Simulation summary

crystal & space group & system & method & remark & result & lab value \\
\hline
ordered Ge$_{0.25}$Si$_{0.75}$O$_2$ & Pmmm & +1.5% shear strain between [001] and [100] & SevenNet-l3i5 (machine-learned potential) & - & energy relative to the unstrained cell 1.003 meV/atom; shear stress 2.544 GPa & - \\
ordered Mg$_{0.5}$Cd$_{0.5}$Se$_{0.25}$Te$_{0.75}$ & Cm & -1.6% uniaxial strain along [001] & HSE06@PBE & - & computed band gap 1.96 eV & - \\
ordered Ga$_{0.25}$Al$_{0.75}$As & Amm2 & -1.2% biaxial strain in the (100) plane & PW91 & - & computed band gap 1.06 eV & unstrained Ga0.25Al0.75As (alloy, F-43m): band gap = 2.0 eV (300 K, indirect, Schottky barrier photoresponse) \\
NaCuI2 & P4/mmm & - & PET-MAD-S 1.6 (machine-learned potential) & - & formation energy -0.76 eV/atom & - \\
TiNbRuCo & P4mm & - & PBE & - & density 8.538 g/cm³; mean distance to the nearest neighbour 2.636 Å; lattice constant a 3.066 Å; lattice constant c 6.223 Å; mean distance from the Nb site to its 14 nearest neighbours 2.870 Å & - \\
B$_4$N$_3$P & Cm & - & PET-OMat-S (machine-learned potential) & - & lowest optical phonon at the zone centre (negative if imaginary) 288.3 cm⁻¹ & - \\
ordered InSb$_{0.5}$As$_{0.5}$ & P-4m2 & +3% uniaxial strain along [001] & MACE-MPA-0 (machine-learned potential) & without LO-TO splitting & highest zone-center phonon frequency 195 cm-1 & - \\
Nb4AlN5 & C2/m & -2% biaxial strain in the (100) plane & r2SCAN & - & lattice constant a 10.53 Å; lattice constant b 2.999 Å; lattice constant c 7.339 Å; density 7.646 g/cm³; mean distance to the nearest neighbour 2.083 Å; shortest distance from Al to its first shell of neighbours 1.958 Å & - \\